r²SCAN molecular dynamics predicts that the recoil ejection of CuBr from the surface of (111)-oriented copper with 1.5 × 10¹⁴ bromine atoms/cm² added to its bare surface (kick along the outward normal to the group CuBr as a whole with ligands that it shared with its neighbours, which has 9 Cu-Cu and 2 Br-Cu bonds to the surface and whose Cu lies 2.02 Å below the highest atom, 0.66 nm² cell at 0 K, one trajectory after a recoil of 5.29 eV) has a CuBr kinetic energy perpendicular to the surface at 21.85 fs of 4.64 eV, a CuBr kinetic energy perpendicular to the surface at 43.33 fs of 3.80 eV, a CuBr kinetic energy perpendicular to the surface at 65.67 fs of 2.99 eV, a CuBr kinetic energy perpendicular to the surface at 90.84 fs of 2.22 eV, a CuBr kinetic energy perpendicular to the surface at 120.77 fs of 1.55 eV and a CuBr kinetic energy perpendicular to the surface at 163.38 fs of 0.91 eV.